Crystal; Space group; Method; Static index of refraction (electronic only); High-frequency relative permittivity; 589 nm refractive index; Long-wavelength Δn; Optical birefringence at 589 nm; Constringence
rubidium cadmium rhodium fluoride RbCdRhF6; Imma; r2SCAN shifted to the HSE06 gap; 1.57; 2.45; 1.59; 0.063; 0.093; 27